First-principles data

Compound, Symmetry, Theory, Result, measured
NbRe, Cmmm, DFT-PBEsol, mass per unit volume 14.63 g/cm³; decomposition energy (negative if stable) 122 meV atom⁻¹; density of states at the Fermi level 0.57 per eV per atom, "Nb0.5Re0.5 (alloy, σ, P42/mnm): density = 14.4 g/cm³"
La5Ru3Ga2, I213, DFT-r2SCAN, mass per unit volume 7.78 g/cm³; decomposition energy (negative if stable) -39 meV atom⁻¹; cohesion energy 4.95 eV per atom; density of states at the Fermi level 0.69 per eV per atom, -
AgS2, Pa-3, DFT-r2SCAN, mass per unit volume 4.80 g/cm³; decomposition energy (negative if stable) -18 meV atom⁻¹; cohesion energy 3.01 eV per atom; density of states at the Fermi level 0.44 per eV per atom, -
Ba2CuO4, I4/mmm, DFT-r2SCAN, mass per unit volume 6.44 g/cm³; decomposition energy (negative if stable) 64 meV atom⁻¹; cohesion energy 4.69 eV per atom; density of states at the Fermi level 0.34 per eV per atom, -
CaMn2F6, P42/mnm, r²SCAN+rVV10, mass per unit volume 3.54 g/cm³; decomposition energy (negative if stable) 40 meV atom⁻¹; cohesion energy 4.94 eV per atom, -
K2LiFeO3, Cmme, r²SCAN+U, mass per unit volume 3.05 g/cm³; decomposition energy (negative if stable) 44 meV atom⁻¹, -
CuMnVO4, Cmcm, r²SCAN+U+rVV10, mass per unit volume 4.85 g/cm³; decomposition energy (negative if stable) 19 meV atom⁻¹, -
Pd3Pb, Pm-3m, DFT-PBEsol, mass per unit volume 13.29 g/cm³; decomposition energy (negative if stable) -70 meV atom⁻¹; density of states at the Fermi level 0.20 per eV per atom, density = 13.32 g/cm³ (zvyagintsevite)